{"compound": "amorphous In-Ga-Zn-O (In:Ga:Zn = 1:4:1)", "system": "O atom (bonded to 3 Ga; 1.62 Å from the defect) at interstitial H (charge +1; as a hydroxyl; nearest metals Ga at 2.4 Å, Ga at 2.6 Å, In at 2.6 Å, Ga at 2.8 Å and Ga at 2.9 Å)", "method": "r2SCAN", "remark": "not checked against measurements; a learned potential made the glass; includes a lasting rearrangement of the glass; without the cell's charged background, about 0.2 eV higher per unit of positive charge; with the core hole its sign may differ", "initial-state contribution to the O 1s binding energy shift from the average over O atoms in the defect-free film [eV]": 0.53, "initial-state oxygen 1s core-electron binding energy minus that of the same atom without the defect [eV]": 0.30}
{"compound": "low-density a-InGaZnO4 model with ρ = 4.75 g·cm⁻³", "system": "O atom (bonded to 2 Ga and 1 Zn; 3.61 Å from the defect) at an O vacancy holding one H (charge -1; as H on metal; the missing O was bonded to 2 In and 1 Zn; nearest metals In at 2.1 Å, In at 2.1 Å, Zn at 2.2 Å, Zn at 2.7 Å and Zn at 3.6 Å)", "method": "r2SCAN", "remark": "not checked against measurements; a learned potential made the glass; metals trap two of the electrons, and in HSE06 such forms are almost never as stable as charge +1; without the cell's charged background, about 0.2 eV higher per unit of positive charge; with the core hole its sign may differ", "initial-state contribution to the O 1s binding energy shift from the average over O atoms in the defect-free film [eV]": -0.18, "initial-state oxygen 1s core-electron binding energy minus that of the same atom without the defect [eV]": 0.10}
{"compound": "OH/4H-SiC(0001) (1 OH per surface Si site)", "system": "etch step (*C)3Si(OH) + HF(g) → (*C)2SiF(OH) + *CH (HF breaking the Si-C back bond), A_cell = 0.98 nm²", "method": "r2SCAN+rVV10", "remark": "on the hexagonally stacked one of this polytype's two terraces; charges from the smooth valence density", "sum of the Bader charges of the atoms from the gas phase at the TS [e]": -0.24, "combined Bader charge of the atoms originally in the gas phase, with the products still adsorbed [e]": -0.96}
{"compound": "amorphous SiO2 with 4.1 OH per nm²", "system": "reaction O-H* + AlCl3 → O-AlCl2* + HCl at a full inhibitor layer of (dimethylamino)trimethylsilane (bound by SiMe3(NMe2) + H* → SiC3H9* + C2H7N; 2.8 per nm²), 1.45 nm² cell", "method": "r2SCAN+rVV10", "remark": "one patch of a glass that a learned potential made; the slab has a lower form", "q_Bader of the reacting O atom at the transition state [e]": -1.65, "q_Bader of the reacting H atom at the transition state [e]": 0.41, "q_Bader of the reacting Al atom at the transition state [e]": 2.53, "q_Bader of the reacting Cl atom at the transition state [e]": -0.45}
{"compound": "amorphous In-Ga-Zn-O (In:Ga:Zn = 1:2:1)", "system": "O atom (bonded to 2 Ga and 1 Zn; 3.28 Å from the defect) at an O vacancy (charge +2; the missing O was bonded to 2 Ga and 1 Zn; nearest metals Zn at 2.2 Å, Ga at 2.3 Å, Ga at 2.3 Å, Ga at 3.0 Å and Ga at 3.2 Å)", "method": "r2SCAN", "remark": "such values missed their lab check; a learned potential made the glass", "nuclear quadrupole coupling constant C_Q of ¹⁷O [MHz]": 5.00, "quadrupole asymmetry parameter η": 0.49}
{"compound": "the aqueous cleavage of the Sn-O bond of Sn(OH)3-OSn(OH)3 (a cluster model of SnO2) by OH⁻", "system": "4 further explicit waters, etchant at 1 mol/L, hydrolysis", "method": "r2SCAN-D4/SMD//B3LYP-D4", "remark": "this method missed its lab check; the change with temperature is unreliable; the metal has fewer neighbors than in many solids, so may react far more easily than its film; the metal may hold too few waters; ωB97M-V's barriers on metals are below measured ones; forms with a further bridge, which can be much lower, were left out", "log10 of the reaction rate per bond in 1/s from the Eyring equation at 80 °C with 1 M etchant": 6.7}
{"compound": "ferroelectric Pca21-phase ZrO2 with uncompensated V_O (4.69% of O sites)", "system": "stress-free conditions, Zr32O61 computational cell, concerted polarization reversal of the whole cell via the tetragonal state", "method": "r2SCAN", "remark": "not checked against measurements", "polarization switching barrier [meV per formula unit]": 41.7, "total energy change on polarization reversal with the dopant configuration frozen [meV per formula unit]": 0.0, "ferroelectric polarization Ps along c, half of the total reversal 2P_s [μC/cm2]": 54.7}
{"compound": "aqueous cleavage of the Si-Si bond of SiH3-SiH3 (a cluster model of silicon) by water (helped by NH3)", "system": "microsolvated by 3 extra waters, 1 mol/L etchant, associative route", "method": "ωB97M-V/SMD//B3LYP-D4", "remark": "this method missed its lab check", "gas-phase electronic contribution to ΔG‡ at 25 °C [kJ/mol]": 55.9, "continuum solvation term of the activation Gibbs energy ΔG‡ at 25 °C [kJ/mol]": -33.6, "ΔZPE‡ at 25 °C [kJ/mol]": 9.0, "thermal enthalpy term ΔH‡_therm of the Gibbs energy of activation at 25 °C [kJ/mol]": -0.6, "−TΔS‡ at 25 °C [kJ/mol]": 49.4}
{"compound": "gaseous V(SiH3)Cl3", "system": "name: trichloro(silyl)vanadium", "method": "binary-encounter-Bethe (BEB) theory on Hartree-Fock orbitals with an ωB97M-V threshold", "remark": "not checked against measurements; Hartree-Fock's electronic state may differ from DFT's", "total cross section for ionization by electron impact at 10 eV [Å²]": 0.103, "total cross section for ionization by electron impact at 12 eV [Å²]": 0.294, "total cross section for ionization by electron impact at 15 eV [Å²]": 1.65, "total cross section for ionization by electron impact at 20 eV [Å²]": 5.65, "total cross section for ionization by electron impact at 30 eV [Å²]": 10.9, "total cross section for ionization by electron impact at 50 eV [Å²]": 15.1}
{"compound": "amorphous In-Ga-Zn-O (In:Ga:Zn = 1:3:2)", "system": "O atom (bonded to 1 In, 1 Ga and 1 Zn at 1.84 to 2.13 Å), quenched sample no. 1, free of defects", "method": "HSE06 on r2SCAN geometries", "remark": "such values missed their lab check; a learned potential made the glass", "nuclear quadrupole coupling constant C_Q of ¹⁷O [MHz]": 3.56}
{"compound": "amorphous Ga-Zn mixed oxide with a molar Ga-to-Zn ratio of 1:1", "system": "19 non-hydroxyl O atoms (those within 4 Å of the defect) at an O vacancy holding two H (charge +2; as one H on metal and a hydroxyl; the missing O was bonded to 2 Ga and 2 Zn; nearest metals Ga at 1.8 Å, Zn at 2.6 Å, Zn at 2.9 Å, Ga at 3.0 Å and Zn at 3.1 Å)", "method": "r2SCAN", "remark": "not checked against measurements; a learned potential made the glass; without the cell's charged background, about 0.2 eV higher per unit of positive charge", "site-averaged initial-state O 1s CLBE shift relative to the same sites without the defect [eV]": 0.12}
{"compound": "reaction of Si(OH)3-NHSiH3 (SiN cluster model) with liquid water to break the Si-N bond", "system": "+3 explicit H2O, pure H2O, associative", "method": "r2SCAN-D4/SMD//B3LYP-D4", "remark": "this method missed its lab check; ωB97M-V's Si-N barriers are far below those from measured etch rates", "activation free energy at 25 °C (largest rise from the reactants or any earlier minimum) [kJ/mol]": 73.3, "log10 of the per-bond transition state theory rate in s⁻¹ at 25 °C in pure H2O": 0.0}
{"compound": "bond scission of adsorbed AlH(CH3)2Br that gives AlH(CH3)Br* and CH3* on the Al-terminated (110) surface of Al3Ti", "method": "harmonic transition-state theory on optB88-vdW//rev-vdW-DF2", "remark": "the same calculation in rev-vdW-DF2 missed its lab check on barriers; the saddle is mainly another motion than the bond's breaking", "log10 of the forward rate constant in s⁻¹ at 200 °C": 9.9, "log10 of the forward rate constant in s⁻¹ at 300 °C": 10.3, "log10 of the forward rate constant in s⁻¹ at 400 °C": 10.7, "log10 of the reverse rate constant in s⁻¹ at 300 °C, per site at unit coverages": 8.2}
{"compound": "amorphous In2O3", "system": "In atom (bonded to 6 O at 2.03 to 2.35 Å), quenched sample no. 4, free of defects", "method": "LAK on r2SCAN geometries", "remark": "such values missed their lab check, which had only other elements; a learned potential made the glass", "QCC C_Q for In-115 [MHz]": -254}
{"compound": "p(2×2) asymmetric-dimer reconstruction of clean Si(100)", "system": "surface Si atom (bonded to 3 Si, and to O of the adsorbate; 0.5 Å below the adsorbate-free surface's top heavy atom) beside intact adsorbed Cr(CO)6, surface coverage 0.85 nm⁻²", "method": "PBEsol ΔSCF on r2SCAN+rVV10 geometries", "remark": "its lab check passed, but had no case like this", "Si 2p3/2 BE (vs. E_vac of the adsorbate-free surface, one-point calibration to experiment) [eV]": 104.94, "XPS chemical shift of Si 2p3/2 from the substrate component [eV]": 0.60}
{"compound": "SiH3CH3 adsorbed on Ni-terminated δ-Ni2Si(100) (axes b < a < c)", "method": "rev-vdW-DF2", "remark": "this method missed its lab check on binding energies", "adsorption Gibbs free energy ΔG_ads(T, p) at T = 200 °C and p = 10 Pa, harmonic approximation [eV]": -0.60, "adsorption Gibbs free energy ΔG_ads(T, p) at T = 300 °C and p = 10 Pa, harmonic approximation [eV]": -0.36, "adsorption Gibbs free energy ΔG_ads(T, p) at T = 400 °C and p = 10 Pa, harmonic approximation [eV]": -0.12}